formula & space group & case & theory & remark & result \\
\hline
Ag2IrGa & P2/m & nonmagnetic calculation & r2SCAN & - & volume per atom 16 Å^3/atom \\
Li7Mn9Rh7O32 & P1 & - & r2SCAN+U & the magnetic order is undecided & largest site-resolved magnetic moment 2.70 Bohr magnetons; magnetisation μ0M 0.43 T; FM stabilisation energy against the most favourable competing order 0.0 meV per magnetic atom \\